Computed values

crystal & case & functional & remark & result \\
\hline
methyl-terminated amorphous SiO$_2$ with residual OH (2.8 Si-CH$_3$ and 1.4 OH per nm²), a model of SiOCH & reaction O-H* + AlMe2(OiPr) → O-AlMe(OiPr)* + CH4 (AlMe2(OiPr) = isopropoxodimethylaluminium), 1.45 nm² periodic slab, gas held at 10 Pa & transition-state theory on HSE06-D3(BJ)//r2SCAN+rVV10 & r2SCAN+rVV10 missed its lab check on sticking probabilities; one patch of a glass that a learned potential made; the slab may have a lower form; with estimated vibrations & log10 of the rate constant of the reaction from the adsorbed state in s⁻¹ (250 °C) 6.2 \\
a-HfO$_2$ with an OH site density of 6.7 sites/nm² & reaction O-[C3H9Si]* + Hf(MeCp)2Me2 → O-Hf(MeCp)2Me* + [C3H9Si]Me (Hf(MeCp)2Me2 = dimethylbis(methylcyclopentadienyl)hafnium) at a full inhibitor layer of (dimethylamino)trimethylsilane (bound by SiMe3(NMe2) + H* → SiC3H9* + C2H7N; 2.5 per nm²), less one molecule per cell,, 1.19 nm² periodic slab, gas held at 10 Pa & transition-state theory on optB88-vdW//r2SCAN+rVV10 & not checked against measurements; a higher saddle may lie on the way; an unconfirmed saddle; one patch of a glass that a learned potential made; with estimated vibrations & log10 of the rate constant of the reaction from the adsorbed state in s⁻¹ (250 °C) -22.0 \\
a-Si$_3$N$_4$ with 4.3 NH$_2$/nm² and 4.3 NH/nm² & reaction N-H* + Ru(C6H6)(chd) → N-Ru(C6H6)(chd·H)* (Ru(C6H6)(chd) = (benzene)(1,3-cyclohexadiene)ruthenium) at a full inhibitor layer of acetylacetone (enol) (bound by Hacac + NH2* → C5H7O2* + NH3; 3.4 per nm²), 1.16 nm² periodic slab, gas held at 10 Pa & transition-state theory on HSE06-D3(BJ)//r2SCAN+rVV10 & not checked against measurements; from a constrained structure, not a true saddle; its edge-sharing tetrahedra may be unusually reactive; one patch of a glass that a learned potential made; the slab has a lower form; with estimated vibrations & log10 of the rate constant of the reaction from the adsorbed state in s⁻¹ (250 °C) -47.7 \\
a-Al$_2$O$_3$ with an OH site density of 7.2 sites/nm² & reaction O-H* + MoO2Cl2 → O-MoO2Cl* + HCl at a full inhibitor layer of isopropanol (bound by iPrOH + OH* → C3H7O* + H2O; 3.6 per nm²), less one molecule per cell,, 1.11 nm² periodic slab, gas held at 10 Pa & transition-state theory on rev-vdW-DF2//r2SCAN+rVV10 & not checked against measurements; one patch of a glass that a learned potential made; the slab has a lower form; with estimated vibrations & log10 of the rate constant of the reaction from the adsorbed state in s⁻¹ (400 °C) 5.4 \\
bare Mo(110) surface & reaction Mo(NtBu)2(NMe2)2 → Mo(NtBu)2(NMe2)* + NMe2* (Mo(NtBu)2(NMe2)2 = bis(tert-butylimido)bis(dimethylamido)molybdenum) at a full inhibitor layer of butylphosphonic acid (bound by BuPO3H2 → PC4H10O3* + ½ H2; 5.9 per nm²), less one molecule per cell,, 1.54 nm² periodic slab, gas held at 10 Pa & transition-state theory on rev-vdW-DF2//r2SCAN+rVV10 & not checked against measurements; a surface atom is drawn up, over an unknown barrier; from a constrained structure, not a true saddle; its electronic state is in doubt; the inhibitors move aside, over an unknown barrier; the reference layer relaxed to a lower form; the top may be a constrained point on the way into the layer; with estimated vibrations & log10 of the rate constant of the reaction from the adsorbed state in s⁻¹ (250 °C) -72.3 \\
bare Ru(0001) surface & reaction [C3H7O]* + HfCp(NMe2)3 → NMe2* + [C3H7O]Hf(C5H5)(NMe2)2 (HfCp(NMe2)3 = (cyclopentadienyl)tris(dimethylamido)hafnium) at a full inhibitor layer of isopropanol (bound by iPrOH → C3H7O* + ½ H2; 3.8 per nm²), 1.57 nm² periodic slab, gas held at 10 Pa & transition-state theory on rev-vdW-DF2//r2SCAN+rVV10 & not checked against measurements; an unconfirmed saddle; with estimated vibrations & log10 of the rate constant of the reaction from the adsorbed state in s⁻¹ (250 °C) -7.6 \\
bare W(110) & reaction HfCp(NMe2)3 → C11H22HfN3* + H* (by C-H scission; HfCp(NMe2)3 = (cyclopentadienyl)tris(dimethylamido)hafnium) at a full inhibitor layer of thiophene (bound by thiophene → C4H4S*; 2.7 per nm²), less one molecule per cell,, 1.48 nm² cell, gas at 10 Pa & transition-state theory on rev-vdW-DF2//r2SCAN+rVV10 & not checked against measurements; from a constrained structure, not a true saddle; its electronic state is in doubt; the true top may be higher; with estimated vibrations & log10 of the rate constant of the reaction from the adsorbed state in s⁻¹ (250 °C) 8.8; log10 of the reverse rate constant in s⁻¹ (250 °C) 3.1; log10 of the reaction probability per collision (250 °C) -2.8 \\
bare Cu(111) surface & reaction Ru(EtCp)2 → Ru(EtCp)* + EtCp* (Ru(EtCp)2 = bis(ethylcyclopentadienyl)ruthenium) at a full inhibitor layer of butanethiol (bound by BuSH → C4H9S* + ½ H2; 6.1 per nm²), 1.48 nm² periodic slab, gas held at 10 Pa & transition-state theory on optB88-vdW//r2SCAN+rVV10 & not checked against measurements; a surface atom is drawn up, over an unknown barrier; from a constrained structure, not a true saddle; its electronic state is in doubt; with estimated vibrations & log10 of the rate constant of the reaction from the adsorbed state in s⁻¹ (250 °C) -26.9 \\
bare TiN(100) & reaction [C2H3O2]* + Hf(NMe2)4 → NMe2* + [C2H3O2]Hf(NMe2)3* (Hf(NMe2)4 = tetrakis(dimethylamido)hafnium) at a full inhibitor layer of acetic acid (bound by AcOH → C2H3O2* + ½ H2; 5.6 per nm²), 1.78 nm² cell, gas at 10 Pa & transition-state theory on rev-vdW-DF2//r2SCAN+rVV10 & not checked against measurements; from a constrained structure, not a true saddle; its electronic state is in doubt; with estimated vibrations & log10 of the rate constant of the reaction from the adsorbed state in s⁻¹ (250 °C) -25.6 \\
amorphous TiO2 with 4.1 OH per nm² & reaction Ru(tmm)(CO)3 → Ru(tmm)(CO)2* + CO (Ru(tmm)(CO)3 = tricarbonyl(trimethylenemethane)ruthenium) at a full inhibitor layer of (dimethylamino)trimethylsilane (bound by SiMe3(NMe2) + H* → SiC3H9* + C2H7N; 3.4 per nm²), less one molecule per cell,, 1.46 nm² cell, gas at 10 Pa & transition-state theory on rev-vdW-DF2//r2SCAN+rVV10 & not checked against measurements; one patch of a glass that a learned potential made; with estimated vibrations & log10 of the rate constant of the reaction from the adsorbed state in s⁻¹ (250 °C) -4.1 \\